Simulation summary

* monoclinic BaSr₂CaTe₄ (space group P2/m): DFT-LDA (remark: doubtful: it includes the strain energy of another functional's geometry) formation energy from the elements -1.70 eV atom⁻¹